DFT results

* Si(100)-(2×1) with one NH2 and one H coadsorbed on each dimer in a non-alternating arrangement along the row, adsorbed product of the step N-H* + MoO2Cl2 → N-MoO2Cl* + HCl, coverage 0.85 per nm²: r²SCAN on r²SCAN+rVV10 geometries (remark: the product may have lower forms) shift of the vacuum level by the adsorbate (relative to the adsorbate-free surface) 0.49 eV
* SiO2(101) (α-cristobalite, single SiOH: 4.9 nm⁻²), intact adsorbed iPrOH, coverage 0.61 per nm²: r²SCAN on r²SCAN+rVV10 geometries shift of the vacuum level by the adsorbate (relative to the adsorbate-free surface) -0.44 eV
* amine-functionalized monoclinic HfO2(001) bearing 3.8 bridging NH2 and 3.8 bridging OH groups per square nanometer, adsorbed product of the step N-H* + SiMe3(NMe2) → N-SiMe3* + HNMe2, coverage 0.95 per nm²: r²SCAN on r²SCAN+rVV10 geometries (remark: the surface is metastable, as it has a lower form; the product may have lower forms) shift of the vacuum level by the adsorbate (relative to the adsorbate-free surface) 0.14 eV
* α-Al2O3 (0001) (hydroxylated, bridging OH: 15.3 nm⁻²), adsorbed product of the step O-H* + InMe3 → O-InMe2* + CH4, coverage 0.73 per nm²: r²SCAN on r²SCAN+rVV10 geometries (remark: the product may have lower forms) shift of the vacuum level by the adsorbate (relative to the adsorbate-free surface) 0.25 eV